DFT results

Task: estimate the r2SCAN+rVV10 result for LaO (space group P63/m).
Answer: hyperbolic window width 0.00 eV and average interband dielectric loss factor ε″ over the 800–2500 nm band 11